Q: What does vdW-DF2 give for EtNH2 adsorbed on bare Co(0001) (coverage 1.19 per nm², intact)?
A: The shortest bond length between an N atom of the adsorbate and an Co atom of the surface is 2.19 Å.